Calculated properties

compound	symmetry	functional	remark	heat of formation [eV/atom]
Cs4SeSO6	P3m1, No. 156	r2SCAN meta-GGA	-	-1.75
Ni6BSn2	Fm-3m, No. 225	MACE-MPA-0 (machine-learned potential)	-	-0.23
Sc8CS4	R-3m	MACE-MPA-0 (machine-learned potential)	-	-1.28
Pd10TiZr5	I4mm, No. 107	HSE06 hybrid DFT	doubtful: it includes the strain energy of another functional's geometry	-0.88